Calculated properties

hydroxylated m-ZrO2(-111) surface (4.5 bridging OH/nm²), reaction O-H* + HfCp(OMe)3 → O-Hf(OMe)3* + CpH (HfCp(OMe)3 = (cyclopentadienyl)trimethoxohafnium), 1.33 nm² supercell, gas pressure 10 Pa / transition-state theory on r2SCAN+rVV10 (remark: this method missed its lab check on sticking probabilities; includes a rearrangement of the surface) / Arrhenius activation energy of the reaction from the adsorbed state at 250 °C: 0.75 eV / log₁₀ of the Arrhenius prefactor for the surface reaction starting from the adsorbed state, in s⁻¹, at 250 °C: 14.3 / decadic logarithm of the rate coefficient in s⁻¹ for reaction out of the adsorbed state at 250 °C: 7.1
F-terminated amorphous SiO2 (4.1 F nm⁻²), reaction SiMe3(NMe2) → SiMe3* + NMe2* (opening one of the surface's Si-O bonds; SiMe3(NMe2) = (dimethylamino)trimethylsilane), 1.45 nm² supercell, gas pressure 10 Pa / transition-state theory on ωB97M-V//r2SCAN+rVV10 (remark: r2SCAN+rVV10 missed its lab check on sticking probabilities; an unconfirmed saddle; one patch of a glass that a learned potential made; the slab has a lower form; with estimated vibrations) / Arrhenius activation energy of the reaction from the adsorbed state at 250 °C: 1.04 eV / decadic logarithm of the rate coefficient in s⁻¹ for reaction out of the adsorbed state at 250 °C: 0.4 / log10 of the back-reaction rate constant in s⁻¹ at 250 °C: -3.9 / log10 of the reaction probability per impingement at T = 250 °C: -11.6
amorphous Al2O3 with 7.2 OH per 100 Å² of surface, reaction O-H* + InCp → O-In* + CpH (InCp = (cyclopentadienyl)indium), 1.11 nm² supercell, gas pressure 10 Pa / transition-state theory on r2SCAN+rVV10 (remark: this method missed its lab check on sticking probabilities; one patch of a glass that a learned potential made; the adsorbed molecule has a nearly broken bond; the slab has a lower form) / Arrhenius activation energy of the reaction from the adsorbed state at 250 °C: 0.71 eV / log₁₀ of the Arrhenius prefactor for the surface reaction starting from the adsorbed state, in s⁻¹, at 250 °C: 13.1 / decadic logarithm of the rate coefficient in s⁻¹ for reaction out of the adsorbed state at 250 °C: 6.3
Si(100)-(2×1):H with one H per dimer atom, reaction aniline → NHPh* + H* (by N-H scission, opening one of the surface's Si-Si bonds), 1.18 nm² supercell, gas pressure 10 Pa / transition-state theory on HSE06-D3(BJ)//r2SCAN+rVV10 (remark: r2SCAN+rVV10 missed its lab check on sticking probabilities; the saddle covers only part of the step) / Arrhenius activation energy of the reaction from the adsorbed state at 250 °C: 1.02 eV / decadic logarithm of the rate coefficient in s⁻¹ for reaction out of the adsorbed state at 250 °C: 1.4 / log10 of the back-reaction rate constant in s⁻¹ at 250 °C: 0.2 / log10 of the site-normalized forward reaction rate in s⁻¹ at 250 °C, treating the reaction as irreversible: -6.8
Cu(111) (clean surface), reaction Mo(NMe2)4 → C8H23MoN4* + H* (by C-H scission; Mo(NMe2)4 = tetrakis(dimethylamido)molybdenum), 0.88 nm² supercell, gas pressure 10 Pa / transition-state theory on r2SCAN+rVV10 (remark: this method missed its lab check on sticking probabilities; crowded by its periodic images; with estimated vibrations) / Arrhenius activation energy of the reaction from the adsorbed state at 250 °C: 0.63 eV / log₁₀ of the Arrhenius prefactor for the surface reaction starting from the adsorbed state, in s⁻¹, at 250 °C: 13.8 / decadic logarithm of the rate coefficient in s⁻¹ for reaction out of the adsorbed state at 250 °C: 7.7 / log10 of the back-reaction rate constant in s⁻¹ at 250 °C: 8.4 / log10 of the reaction probability per impingement at T = 250 °C: 0.0
a-Si3N4 slab terminated by NH2 (4.3 nm⁻²) and NH (4.3 nm⁻²), reaction [C2H2N3]* + MoCl5 → Cl* + [C2H2N3]MoCl4 at a full inhibitor layer of 1,2,4-triazole (bound by triazole + NH2* → C2H2N3* + NH3; 3.4 per nm²), 1.16 nm² supercell, gas pressure 10 Pa / transition-state theory on optB88-vdW//r2SCAN+rVV10 (remark: not checked against measurements; from a constrained structure, not a true saddle; its edge-sharing tetrahedra may be unusually reactive; one patch of a glass that a learned potential made; the slab has a lower form; with estimated vibrations) / Arrhenius activation energy of the reaction from the adsorbed state at 400 °C: 2.43 eV / decadic logarithm of the rate coefficient in s⁻¹ for reaction out of the adsorbed state at 400 °C: -5.0 / log10 of the back-reaction rate constant in s⁻¹ at 400 °C: 2.1 / log10 of the reaction probability per impingement at T = 400 °C: -12.6
Ru(0001) (clean surface), reaction HfCp(NMe2)3 → C11H22HfN3* + H* (by C-H scission; HfCp(NMe2)3 = (cyclopentadienyl)tris(dimethylamido)hafnium) at a full inhibitor layer of (dimethylamino)trimethylsilane (bound by SiMe3(NMe2) → SiC5H14N* + ½ H2; 1.9 per nm²), less one molecule per cell,, 1.57 nm² supercell, gas pressure 10 Pa / transition-state theory on r2SCAN+rVV10 (remark: not checked against measurements; with estimated vibrations) / Arrhenius activation energy of the reaction from the adsorbed state at 250 °C: 0.43 eV / log₁₀ of the Arrhenius prefactor for the surface reaction starting from the adsorbed state, in s⁻¹, at 250 °C: 13.1 / decadic logarithm of the rate coefficient in s⁻¹ for reaction out of the adsorbed state at 250 °C: 8.9 / log10 of the back-reaction rate constant in s⁻¹ at 250 °C: 3.8 / log10 of the reaction probability per impingement at T = 250 °C: 0.0
bare Mo(110), reaction [C5H14NSi]* + Mo(NtBu)2(NMe2)2 → NMe2* + [C5H14NSi]Mo(NtBu)2(NMe2)* (Mo(NtBu)2(NMe2)2 = bis(tert-butylimido)bis(dimethylamido)molybdenum) at a full inhibitor layer of (dimethylamino)trimethylsilane (bound by SiMe3(NMe2) → SiC5H14N* + ½ H2; 2.0 per nm²), 1.54 nm² cell, gas at 10 Pa / transition-state theory on r2SCAN+rVV10 (remark: not checked against measurements; with estimated vibrations) / Arrhenius activation energy of the reaction from the adsorbed state at 250 °C: 1.30 eV / log₁₀ of the Arrhenius prefactor for the surface reaction starting from the adsorbed state, in s⁻¹, at 250 °C: 9.5 / decadic logarithm of the rate coefficient in s⁻¹ for reaction out of the adsorbed state at 250 °C: -3.0 / log10 of the back-reaction rate constant in s⁻¹ at 250 °C: 2.5 / log10 of the site-normalized forward reaction rate in s⁻¹ at 250 °C, treating the reaction as irreversible: -7.2
Ge(100)-(2×1), with one H on each dimer atom, reaction Ge-H* + SiH3Cl → Ge-Cl* + SiH4, 1.28 nm² cell, gas at 10 Pa / transition-state theory on r2SCAN+rVV10 (remark: this method missed its lab check on sticking probabilities; a lower path may exist) / Arrhenius activation energy of the reaction from the adsorbed state at 250 °C: 1.58 eV / log₁₀ of the Arrhenius prefactor for the surface reaction starting from the adsorbed state, in s⁻¹, at 250 °C: 12.7 / decadic logarithm of the rate coefficient in s⁻¹ for reaction out of the adsorbed state at 250 °C: -2.5 / log10 of the back-reaction rate constant in s⁻¹ at 250 °C: -1.6 / log10 of the reaction probability per impingement at T = 250 °C: -16.1
bare W(110), reaction [C4H3N]H* + Hf(NMe2)4 → [C4H3N]Hf(NMe2)3* + HNMe2 (Hf(NMe2)4 = tetrakis(dimethylamido)hafnium) at a full inhibitor layer of pyrrole (bound by pyrrole → C4H4N* + ½ H2; 4.7 per nm²), less one molecule per cell,, 1.48 nm² cell, gas at 10 Pa / transition-state theory on rev-vdW-DF2//r2SCAN+rVV10 (remark: not checked against measurements; with estimated vibrations) / Arrhenius activation energy of the reaction from the adsorbed state at 250 °C: 0.11 eV / decadic logarithm of the rate coefficient in s⁻¹ for reaction out of the adsorbed state at 250 °C: 7.5 / log10 of the back-reaction rate constant in s⁻¹ at 250 °C: 10.2 / log10 of the reaction probability per impingement at T = 250 °C: -3.4
amorphous TiO2 with 4.1 OH per 100 Å² of surface, reaction C4H9S* + H2O → BuSH + OH* at a full inhibitor layer of butanethiol (bound by BuSH + OH* → C4H9S* + H2O; 2.7 per nm²), 1.46 nm² supercell, gas pressure 10 Pa / transition-state theory on r2SCAN+rVV10 (remark: this method missed its lab check on layers' densities and losses; one patch of a glass that a learned potential made) / Arrhenius activation energy of the reaction from the adsorbed state at 250 °C: 0.50 eV / log₁₀ of the Arrhenius prefactor for the surface reaction starting from the adsorbed state, in s⁻¹, at 250 °C: 12.5 / decadic logarithm of the rate coefficient in s⁻¹ for reaction out of the adsorbed state at 250 °C: 7.7 / log10 of the back-reaction rate constant in s⁻¹ at 250 °C: 7.3 / Arrhenius activation energy for product desorption into the gas phase at 250 °C: 0.83 eV / log10 of the prefactor of desorption of the gaseous product in s⁻¹ at 250 °C: 17.3
TiN(100) (clean surface), reaction C6H18NSi2* + H2 → SiMe3(NHSiMe3) + H* at a full inhibitor layer of hexamethyldisilazane (bound by SiMe3(NHSiMe3) → Si2C6H18N* + ½ H2; 1.7 per nm²), 1.78 nm² supercell, gas pressure 10 Pa / transition-state theory on r2SCAN+rVV10 (remark: this method missed its lab check on layers' densities and losses) / Arrhenius activation energy of the reaction from the adsorbed state at 250 °C: 0.46 eV / log₁₀ of the Arrhenius prefactor for the surface reaction starting from the adsorbed state, in s⁻¹, at 250 °C: 9.4 / decadic logarithm of the rate coefficient in s⁻¹ for reaction out of the adsorbed state at 250 °C: 5.0 / log10 of the back-reaction rate constant in s⁻¹ at 250 °C: 8.6 / Arrhenius activation energy for product desorption into the gas phase at 250 °C: 1.43 eV / log10 of the prefactor of desorption of the gaseous product in s⁻¹ at 250 °C: 20.6
amorphous HfO2 with 6.7 OH per 100 Å² of surface, reaction HfCl4 → HfCl3* + Cl* at a full inhibitor layer of HCOOH (bound by HCOOH + OH* → CHO2* + H2O; 6.7 per nm²), less one molecule per cell,, 1.19 nm² supercell, gas pressure 10 Pa / transition-state theory on r2SCAN+rVV10 (remark: not checked against measurements; from a constrained structure, not a true saddle; one patch of a glass that a learned potential made; with estimated vibrations) / Arrhenius activation energy of the reaction from the adsorbed state at 250 °C: 0.87 eV / log₁₀ of the Arrhenius prefactor for the surface reaction starting from the adsorbed state, in s⁻¹, at 250 °C: 12.7 / decadic logarithm of the rate coefficient in s⁻¹ for reaction out of the adsorbed state at 250 °C: 4.3 / log10 of the site-normalized forward reaction rate in s⁻¹ at 250 °C, treating the reaction as irreversible: 2.8
amorphous MoO3 slab with a surface OH density of 4.1 per nm², modeling the native oxide on molybdenum, reaction C6H6N* + H2O → aniline + OH* at a full inhibitor layer of aniline (bound by aniline + OH* → C6H6N* + H2O; 2.7 per nm²), 1.46 nm² supercell, gas pressure 10 Pa / transition-state theory on r2SCAN+rVV10 (remark: this method missed its lab check on layers' densities and losses; from a constrained structure, not a true saddle; one patch of a glass that a learned potential made; with estimated vibrations) / Arrhenius activation energy of the reaction from the adsorbed state at 250 °C: 0.75 eV / log₁₀ of the Arrhenius prefactor for the surface reaction starting from the adsorbed state, in s⁻¹, at 250 °C: 15.1 / decadic logarithm of the rate coefficient in s⁻¹ for reaction out of the adsorbed state at 250 °C: 7.9 / log10 of the reaction probability per impingement at T = 250 °C: -3.5
amorphous Ta2O5 with 4.7 OH per nm², reaction C5H13O3Si* + H2 → C5H14O3Si + H* at a full inhibitor layer of trimethoxy(propyl)silane (bound by Si(nPr)(OMe)3 + H* → SiC5H13O2* + CH4O; 1.6 per nm²), 1.27 nm² cell, gas at 10 Pa / transition-state theory on r2SCAN+rVV10 (remark: this method missed its lab check on layers' densities and losses; one patch of a glass that a learned potential made; the slab has a lower form; with estimated vibrations) / Arrhenius activation energy of the reaction from the adsorbed state at 250 °C: 1.83 eV / log₁₀ of the Arrhenius prefactor for the surface reaction starting from the adsorbed state, in s⁻¹, at 250 °C: 11.8 / decadic logarithm of the rate coefficient in s⁻¹ for reaction out of the adsorbed state at 250 °C: -5.8 / Arrhenius activation energy for product desorption into the gas phase at 250 °C: 1.15 eV / log10 of the prefactor of desorption of the gaseous product in s⁻¹ at 250 °C: 20.6 / lg(k_des/s⁻¹) for gaseous product desorption, T = 250 °C: 9.6
clean C54-TiSi2(001) surface, reaction Hacac → acac* + H* (by O-H scission; Hacac = acetylacetone (enol)), 1.57 nm² supercell, gas pressure 10 Pa / transition-state theory on rev-vdW-DF2//r2SCAN+rVV10 (remark: this method missed its lab check on sticking probabilities; its electronic state is in doubt; other bonds change too; the slab has a lower form) / Arrhenius activation energy of the reaction from the adsorbed state at 250 °C: 0.69 eV / decadic logarithm of the rate coefficient in s⁻¹ for reaction out of the adsorbed state at 250 °C: 5.4 / log10 of the back-reaction rate constant in s⁻¹ at 250 °C: 0.1 / log10 of the reaction probability per impingement at T = 250 °C: 0.0
Co(0001) (clean surface), reaction hexyne → C6H9* + H* (by C-H scission; hexyne = 3-hexyne), 0.84 nm² supercell, gas pressure 10 Pa / transition-state theory on rev-vdW-DF2//r2SCAN+rVV10 (remark: this method missed its lab check on sticking probabilities) / Arrhenius activation energy of the reaction from the adsorbed state at 250 °C: 0.39 eV / decadic logarithm of the rate coefficient in s⁻¹ for reaction out of the adsorbed state at 250 °C: 9.6 / log10 of the back-reaction rate constant in s⁻¹ at 250 °C: 9.4 / log10 of the reaction probability per impingement at T = 250 °C: 0.0
OH-covered Cu2O(100) (5.6 bridging OH per nm²), a model for native Cu oxide, reaction O-H* + HfCp(OMe)3 → O-Hf(C5H5)(OMe)2* + MeOH (HfCp(OMe)3 = (cyclopentadienyl)trimethoxohafnium), 1.43 nm² supercell, gas pressure 10 Pa / transition-state theory on HSE06-D3(BJ)//r2SCAN+rVV10 (remark: r2SCAN+rVV10 missed its lab check on sticking probabilities) / Arrhenius activation energy of the reaction from the adsorbed state at 250 °C: 0.11 eV / decadic logarithm of the rate coefficient in s⁻¹ for reaction out of the adsorbed state at 250 °C: 12.3 / log10 of the back-reaction rate constant in s⁻¹ at 250 °C: 9.7 / log10 of the reaction probability per impingement at T = 250 °C: 0.0